Task: estimate the r2SCAN on r2SCAN+rVV10 geometries result for a Co atom (bonded to 7 C, and to 2 Ir of the surface) of intact adsorbed CoCp(CO)2 on p(2×2)-O/Ir(111) (0.25 ML, fcc hollow) (adsorbed at a surface density of 0.98 × 10¹⁴ per cm²) (remark: partly dissociated, with a bond stretched by over 18%; at best metastable, as a reacted form is lower; a bond of the surface opens).
Answer: Q_Bader of Co (ground state) 0.59 e, Bader atomic charge q(Co) in the core-hole final state, hole charge counted 0.44 e and Bader electron gain ΔN of the adsorbate in response to core ionization (overestimates the transferred charge) 1.02

Q: What does DD-r2SCAN give for a Pt(Si) center in 4H-SiC (Si(h) site, total magnetization 2 μ_B (q = 0) and 3 μ_B (q = -1)) (remark: the spin is unsure; such values missed their lab check)?
A: The vertical optical emission energy, conduction band to defect, charge 0 before capture is 1.39 eV, the vertical absorption energy for exciting an electron from the defect at charge -1 to the conduction band is 1.98 eV, the vertical emission energy for radiative hole capture at charge state -1 is 1.52 eV and the vertical optical ionization energy, hole to the valence band, initial charge state 0 is 2.11 eV.

Q: What does transition-state theory on rev-vdW-DF2//r2SCAN+rVV10 give for MoO2Cl2 adsorbed on a full inhibitor layer of 1,3-diisopropylimidazol-2-ylidene (bound by IiPr → IiPr*; 0.9 per nm²) on a-Al2O3 (7.2 OH/nm²) (lateral cell area 1.11 nm², under 10 Pa of gas) (remark: not checked against measurements; one patch of a glass that a learned potential made; the slab has a lower form; with estimated vibrations)?
A: The common logarithm of the fraction of sites occupied by the intact molecule at equilibrium at 400 °C, disregarding reactions is -1.6.

Task: estimate the r2SCAN+rVV10 result for anatase TiO2 with 2 In for Ti and 1 O vacancy in 12 formula units (lowest arrangement found, stress-free, space group P1) (remark: not checked against measurements).
Answer: O-projected weight of the valence band edge 0.96, Ti character of the CBM 0.93 and O character of the CBM 0.07